We ran DFT (r2SCAN) on Ag substituting for Cu at the Σ5 (310)[001] symmetric tilt grain boundary in fcc Cu (one Ag atom per 0.20 nm² of boundary, pulled along its normal at 0 K with the lateral lattice held, 40-site bicrystal 3.6 Å across at its narrowest with boundaries 12 Å apart, strain counted from the clean bicrystal's length, tension positive) and found that its σ_n at ε = 0% is -1.5 GPa, its σ_n at ε = 3% is 3.8 GPa, its σ_n at ε = 6% is 8.1 GPa, its σ_n at ε = 9% is 11.4 GPa, its σ_n at ε = 12% is 14.2 GPa and its σ_n at ε = 15% is 16.4 GPa.